titanium incorporated at one Si lattice site 3.0 Å beneath the NiSi2(111) surface (Si-terminated) by rev-vdW-DF2 (remark: this method missed its lab check on pure metals) → substitutional formation energy E_form (Ti supplied by solid titanium, Si removed to solid silicon) -0.77 eV, segregation energy relative to the equivalent site 4.6 Å below the surface (negative if this site is favored) -0.20 eV
substitutional molybdenum on an iridium site in a-Ir45Ta55, site-averaged by RPBE on r2SCAN geometries (remark: not checked against measurements; a learned potential made the glass; only 2 sites gave a value) → E_sub with μ_Mo and μ_Ir set to the bulk elements 1.11 eV
Si in place of one Ti atom 4.0 Å below the Al-terminated Al3Ti(110) surface, Si relaxes off the site by rev-vdW-DF2 (remark: this method missed its lab check on pure metals) → substitutional formation energy E_form (Si supplied by solid silicon, Ti removed to solid titanium) 1.99 eV
one Ga atom filling a single Ir vacancy 0.8 Å beneath the Si-terminated (011) facet of IrSi, b < a < c setting, Ga relaxes off-site by rev-vdW-DF2 (remark: this method missed its lab check on pure metals) → E_subst for Ga replacing Ir, with μ(Ga) = E(GaH3, gas) − (3/2)E(H2, gas) and μ(Ir) = E(solid Ir) per atom -1.08 eV
carbon incorporated substitutionally at one lattice site 5.2 Å into ferromagnetic nickel from its (100) surface, C moves off-site on relaxation by BEEF-vdW on rescaled rev-vdW-DF2 geometries (remark: the same calculation in rev-vdW-DF2 missed its lab check on pure metals) → substitution energy with C referenced to gas-phase CH4 minus 2 H2 and Ni to ferromagnetic bulk Ni 3.21 eV
Ge in place of one Ir atom in the top plane of the Ir(111) surface by BEEF-vdW on rescaled rev-vdW-DF2 geometries (remark: the same calculation in rev-vdW-DF2 missed its lab check on pure metals) → substitutional formation energy E_form (Ge supplied by solid germanium, Ir removed to solid iridium) -0.80 eV, segregation energy relative to the equivalent site 4.4 Å below the surface (negative if this site is favored) -1.37 eV
Sb in place of one Mo atom 4.1 Å below the Si-terminated Mo3Si(110) surface by RPBE on rescaled rev-vdW-DF2 geometries (remark: the same calculation in rev-vdW-DF2 missed its lab check on pure metals) → E_subst for Sb replacing Mo, with μ(Sb) = E(SbH3, gas) − (3/2)E(H2, gas) and μ(Mo) = E(solid Mo) per atom 2.01 eV
CsCl-type RuSi(110) slab with one In-for-Ru substitution 4.2 Å below its Ru/Si-terminated surface by BEEF-vdW on rescaled rev-vdW-DF2 geometries (remark: the same calculation in rev-vdW-DF2 missed its lab check on pure metals) → E_subst for In replacing Ru, with μ(In) = E(InH3, gas) − (3/2)E(H2, gas) and μ(Ru) = E(solid Ru) per atom 2.50 eV
substitutional Hf at a site 1.2 Å below the Cu(110) surface by r2SCAN+rVV10 on rescaled rev-vdW-DF2 geometries (remark: the same calculation in rev-vdW-DF2 missed its lab check on pure metals) → substitutional formation energy E_form (Hf supplied by solid hafnium, Cu removed to solid copper) 0.13 eV, segregation energy relative to the equivalent site 3.7 Å below the surface (negative if this site is favored) -0.33 eV
Au on Ru's site in amorphous Ru50Ta50, mean over sites by PBEsol on r2SCAN geometries (remark: not checked against measurements; a learned potential made the glass; only 2 sites gave a value) → E_sub with μ_Au and μ_Ru set to the bulk elements 0.43 eV
one Ni atom filling a single Si vacancy 2.1 Å beneath the Sc-terminated (010) facet of ScSi, axes c < a < b by BEEF-vdW on rescaled rev-vdW-DF2 geometries (remark: the same calculation in rev-vdW-DF2 missed its lab check on pure metals) → energy of substituting an atom from ferromagnetic solid nickel for silicon, with the removed atom going to solid silicon 0.61 eV
substitutional Ru on the Si site 4.5 Å below the Mo/Si-terminated (110) surface of tetragonal MoSi2 by RPBE on rescaled rev-vdW-DF2 geometries (remark: the same calculation in rev-vdW-DF2 missed its lab check on pure metals) → substitutional formation energy E_form (Ru supplied by solid ruthenium, Si removed to solid silicon) 3.07 eV
H in place of one Al atom in the top plane of the Al-terminated Al3Ta(110) surface, H sits at the side of the vacancy, whose formation is included by BEEF-vdW on rescaled rev-vdW-DF2 geometries (remark: the same calculation in rev-vdW-DF2 missed its lab check on pure metals) → substitution energy (H taken from gaseous ½ H2, Al returned to solid Al) 1.08 eV, segregation energy relative to the equivalent site 5.3 Å below the surface (negative if this site is favored) -1.47 eV
substitutional Hf at a site 4.4 Å below the Mo(110) surface by BEEF-vdW on rescaled rev-vdW-DF2 geometries (remark: the same calculation in rev-vdW-DF2 missed its lab check on pure metals) → substitutional formation energy E_form (Hf supplied by solid hafnium, Mo removed to solid molybdenum) -0.47 eV
C substituting for one Si atom at a depth of 2.5 Å in Ni/Si-terminated NiSi(111), shortest axis b, longest axis c by r2SCAN+rVV10 on rescaled rev-vdW-DF2 geometries (remark: the same calculation in rev-vdW-DF2 missed its lab check on pure metals; metastable, as a structure with a displaced host atom lies lower) → C-on-Si formation energy E_form (chemical potentials: gas-phase CH4 − 2 H2 for C, elemental solid for Si) 4.34 eV, segregation energy relative to the equivalent site 4.9 Å below the surface (negative if this site is favored) -0.16 eV
substitutional N at a site 2.1 Å below the Ru(0001) surface, N moves off-site on relaxation by BEEF-vdW on rescaled rev-vdW-DF2 geometries (remark: the same calculation in rev-vdW-DF2 missed its lab check on pure metals) → E_subst for N replacing Ru, with μ(N) = E(NH3, gas) − (3/2)E(H2, gas) and μ(Ru) = E(solid Ru) per atom 3.68 eV, segregation energy relative to the equivalent site 4.2 Å below the surface (negative if this site is favored) -0.52 eV
Hf-substituted tetragonal WSi2(112) (Si-terminated, one Si → Hf, site depth 0.5 Å) by BEEF-vdW on rescaled rev-vdW-DF2 geometries (remark: the same calculation in rev-vdW-DF2 missed its lab check on pure metals) → substitutional formation energy E_form (Hf supplied by solid hafnium, Si removed to solid silicon) 0.06 eV, segregation energy relative to the equivalent site 4.4 Å below the surface (negative if this site is favored) -1.25 eV
Ta_Al in CuAl2(001) (θ phase, Al termination, depth 2.3 Å) by r2SCAN+rVV10 on rescaled rev-vdW-DF2 geometries (remark: the same calculation in rev-vdW-DF2 missed its lab check on pure metals) → substitutional formation energy E_form (Ta supplied by solid tantalum, Al removed to solid aluminum) 0.53 eV, segregation energy relative to the equivalent site 4.7 Å below the surface (negative if this site is favored) 0.17 eV
one Mo atom filling a single Ta vacancy 4.2 Å beneath the Si-terminated (10-12) facet of TaSi2 by rev-vdW-DF2 (remark: this method missed its lab check on pure metals) → substitutional formation energy E_form (Mo supplied by solid molybdenum, Ta removed to solid tantalum) 0.18 eV
Ta in place of one Rh atom 4.3 Å below the Al/Rh-terminated RhAl(110) surface by r2SCAN+rVV10 on rescaled rev-vdW-DF2 geometries (remark: the same calculation in rev-vdW-DF2 missed its lab check on pure metals) → substitutional formation energy E_form (Ta supplied by solid tantalum, Rh removed to solid rhodium) 3.82 eV
Ag in place of one Ru atom 1.3 Å below the Al-terminated RuAl(100) surface by r2SCAN+rVV10 on rescaled rev-vdW-DF2 geometries (remark: the same calculation in rev-vdW-DF2 missed its lab check on pure metals) → substitutional formation energy E_form (Ag supplied by solid silver, Ru removed to solid ruthenium) 1.37 eV, segregation energy relative to the equivalent site 4.3 Å below the surface (negative if this site is favored) 0.84 eV
zinc incorporated at one Si lattice site 5.1 Å beneath the PtSi(011) surface (Si-terminated), shortest axis b, longest axis c by r2SCAN+rVV10 on rescaled rev-vdW-DF2 geometries (remark: the same calculation in rev-vdW-DF2 missed its lab check on pure metals) → substitutional formation energy E_form (Zn supplied by solid zinc, Si removed to solid silicon) -0.21 eV
N in place of one Ni atom 1.4 Å below the Al-terminated NiAl(100) surface, N relaxes off the site by RPBE on rescaled rev-vdW-DF2 geometries (remark: the same calculation in rev-vdW-DF2 missed its lab check on pure metals; the clean slab may be magnetic) → E_sub (N from NH3(g) − 3/2 H2(g), Ni to FM bulk Ni) 0.27 eV
Si in place of one N atom in the top plane of the N-terminated ε-TaN(10-11) surface, Si moves off-site on relaxation by r2SCAN+rVV10 on rescaled rev-vdW-DF2 geometries (remark: the same calculation in rev-vdW-DF2 missed its lab check on pure metals; metastable, as the impurity lies lower away from the site) → substitution energy (Si taken from solid Si, N returned to gaseous NH3 minus 3/2 H2) 1.86 eV, segregation energy relative to the equivalent site 4.8 Å below the surface (negative if this site is favored) -4.06 eV